First-principles data

crystal & system & functional & remark & stretched Ni-C bond length in the TS geometry (bond breaking) [angstrom] & magnitude of the TS imaginary frequency with the slab atoms held fixed [cm⁻¹] & net atomic Bader charges summed over the adsorbate in the transition state [e] & ZPE difference between transition state and initial state [eV] \\
\hline
the reaction Ni(EtCp)2* → Ni(EtCp)* + (EtCp)* on Ni/Si-terminated NiSi(111) precovered with 3.9 I per nm² & 1.54 nm² cell & rev-vdW-DF2 & the barrier may be too high, as the path starts above the reactants' lowest state & 2.91 & 56 & -1.46 & -0.06 \\